Computed values

We ran r2SCAN+SOC on V(Al)× (site 2 of 3) in Al4Ag3AuSr2 (P-4m2) (30-atom cell) and found that its DOS near E_F (about ±0.4 eV) is 0.475 states/eV per atom. When the (110) surface of HfTiSe4 (Imma) (10.3 Å film) is calculated with HISS, the theoretical direct band gap is 1.259 eV. When the (110) surface of Sr4GaBi (C2/c) (15.1 Å film) is calculated with vdW-DF2 (remark: doubtful: it includes the strain energy of another functional's geometry), the γ_surf is 0.48 J m-2. We ran HSE on the (100) surface of Sr2BaO3 (Immm) (5.5 Å film) and found that its theoretical electronic band gap is 1.99 eV. When a 2D slab of Mo2TaS3Se3 (Cm) (1 layer) is calculated with HISS, the theoretical electronic band gap is 0.00 eV. When P(Ge) in MgSrGe (Pnma) (1 in 8) is calculated with MACE-MPA-0 (machine-learned potential), the substitutional energy is -0.74 eV. We ran GGA-PBEsol on the (11-20) surface of LaLuO2 (R-3m) (10.1 Å film) and found that its work function Φ is 3.02 eV. When the (11-20) surface of Cr4GeC2As (P-6m2) (7.3 Å film) is calculated with HSE, the magnetization M is 1.20 μB per atom.